Computed values

Task: estimate the PBEsol result for ordered Mg0.5Zn0.5O [Cm] (under 6 GPa).
Answer: maximum distance from Zn to its first-shell neighbors 1.968 Å and ΔV/V -4.141 %